| Crystal | Space group | Case | Functional | Remark | Work function [eV] |
|---|---|---|---|---|---|
| Ta₂HfC₂(010) slab | Immm | 8.6 Å thin film | r²SCAN+D3(BJ)+SOC | - | 3.78 |
| Co₃Fe₂Mn₂(100) slab | Imm2 | 6.1 Å thin film | r2SCAN meta-GGA | doubtful | 4.13 |
| Zn₂Rh₂Y(100) slab | P4/mbm | 10.8 Å thin film | DFT (PBEsol) | - | 4.52 |
| Ru₆TiSi₅(010) slab | Cmmm | 18.7 Å thin film | r2SCAN meta-GGA | - | 4.93 |
| Pd₇Pt₂(101̄0) slab | P6̄2m | 19.7 Å thin film | mTASK | - | 4.94 |
| Sn₂AlNb₅(101) slab | I4/mcm | 4.6 Å thin film | DFT (PBEsol) | - | 4.13 |
| VMoC₂(101̄0) slab | P3̄m1 | 7.4 Å thin film | DFT (PBEsol) | - | 4.64 |
| Ni₄Pt₂Co | - | thin film exposing the (100) face, slab thickness of about 8 Å, indexed in the ordered cell, Pt atoms nearest the surface replaced with Fe | DFT (PBEsol) | - | 4.61 |
| RhCa₈(111) slab | Fm3̄m | 6.4 Å thin film | HISS | doubtful | 2.79 |
| CrB-type strontium monogermanide(001) slab | - | 18.6 Å thin film | DFT (PBEsol) | - | 2.85 |
| ZrSc₂O(101̄0) slab | P6₃/mmc | 5.4 Å thin film | HSE06 hybrid DFT | - | 3.08 |
| ZnPt₂ScSr(100) slab | I4̄m2 | 10.4 Å thin film | OFR2 | - | 3.47 |
| In₆MgCa₂ | - | thin film exposing the (101̄0) face, slab thickness of about 11 Å, indexed in the ordered cell, In atoms nearest the surface replaced with Tl | r2SCAN meta-GGA | - | 3.45 |
| Ni₆PdCo₂(001) slab | C2/m | 14.2 Å thin film | r2SCAN meta-GGA | - | 4.43 |
| HfNiGa | P-62m | (10-10) surface, 11.8 Å film | DFT (PBEsol) | - | 4.08 |
| copper(III) oxide (Cu₂O₃) | Fdd2 | (110) face, 3.7 Å thin film | r²SCAN+rVV10 | - | 6.66 |
| AlGa₂Pd₂(0001) slab | P3̄m1 | 10.3 Å thin film | HSE06 hybrid DFT | - | 4.29 |
| Au₂Ba₃Ge₄ | - | thin film exposing the (001) face, slab thickness of about 9 Å, indexed in the ordered cell, Ba atoms nearest the surface replaced with Ca | HSE03 | - | 3.87 |
| AlPt₂(100) slab | Pnma | 5.4 Å thin film | r²SCAN+SOC | doubtful: the cells may differ in a second way, such as a distortion that only some of them made, so their differences needn't come from the stated change | 4.69 |
| BiSb₃Te₆(100) slab | Imm2 | 6.5 Å thin film | r²SCAN+SOC | - | 4.61 |
| Sc₅SbSe₅(100) slab | C2/m | 11.5 Å thin film | DFT-LDA | - | 4.08 |
| Ba2Pt6GeAs | R-3m | (11-20) surface, 10.0 Å film | DFT (PBEsol) | - | 4.36 |
| Fe3Co2Ni3 | P4mm | (110) surface, 8.6 Å film | HSE06 hybrid DFT | - | 4.13 |
| Ca2ScO3 | Immm | (001) surface, 19.7 Å film | r2SCAN meta-GGA | - | 3.42 |